Computed values

Crystal, Symmetry, System, Functional, Total EPC strength λ, Mean free path of electrons at 300 K [nm]
B2 ScAg, No. 221, -, PBEsol, 0.377, 4.976
C54 TiSi2, Fddd, -0.75% uniaxial strain along [010], PBEsol, 0.268, 12.65